## B2 W0.5Mo0.5 (space group Pm-3m, cubic), initial space group P4/mmm
AM05 results
energy relative to the CsCl-type phase: 1.82 meV per atom

## L10 FePt (space group P4/mmm)
PET-OMat-S (machine-learned potential) results
energy relative to the CsCl-type phase: -175.8 meV per atom

## hexagonal GaBi (space group P6_3/mmc, hexagonal)
DFT (PBE) results
remark: doubtful: it includes the strain energy of another functional's geometry
energy relative to the CsCl-type phase: 11.56 meV per atom

## rhombohedral TiPt (space group R-3m, rhombohedral)
EAM (force field) results
energy relative to the CsCl-type phase: 1.54 meV per atom

## L10 CoPt (space group P4/mmm, tetragonal)
WC results
remark: doubtful: it includes the strain energy of another functional's geometry
energy relative to the CsCl-type phase: -188.1 meV per atom